{"compound": "Ba5O4(O2)", "space_group": "Cm", "method": "PBEsol", "net magnetic moment μ [μB per atom]": 0.0}
{"compound": "monoclinic erbium scandium oxide ErSc₃O₆", "space_group": "Pc", "system": "spin polarization neglected", "method": "r2SCAN", "mean atomic volume [Å³/atom]": 12}